With DFT (LDA), we obtain for Ga4Pt (Fmmm, no. 69) (remark: doubtful: it relaxed to a cell whose proportions differ from the given one's by over 8%) a mean density of states in a window of roughly ±0.4 eV centred on EF of 0.363 states/eV per atom.

Calculations on CdMg6Se3Te4 (R3m, no. 160) with PET-OMat-S (machine-learned potential) yield a lowest zone-center optical phonon frequency (negative if imaginary) of 20.00 1/cm.

With DFT-r2SCAN, we obtain for CuNaS (P4/nmm, no. 129) (ε_biax = +2% in the (001) plane) a directionally averaged hole effective mass (harmonic mean) of 0.550 m_0, a strain energy of 3.684 meV/atom and a mean in-plane stress (negative in compression) of 1.779 GPa.

With DFT-PBEsol, we obtain for SrHfBi2Sb2 (Aem2) (+1.5% biaxial strain in the (100) plane) an average volume per atom of 29.7 Å^3/atom.

Calculations on AsGaPt6 (P4/mmm, no. 123) with DFT-r2SCAN yield a formation energy from the elements of -0.21 eV per atom.

Calculations on K2NbO6Ta (P4mm, no. 99) (ε_biax = -0.8% in the (001) plane) with DFT-PBE yield an average volume per atom of 13.2 Å^3/atom.

Calculations on ordered Ta0.5Nb0.5C (P-6, no. 174) (ε_biax = -2% in the (10-10) plane) with PET-OMAD-S (machine-learned potential) yield a strain energy of 14.59 meV/atom and a mean in-plane stress (negative in compression) of -10.06 GPa.

With AM05+U, we obtain for Mg2O3Zn (P-3m1, no. 164) (+1.6% [0001] uniaxial strain) an effective mass of electrons of 0.31 m_0.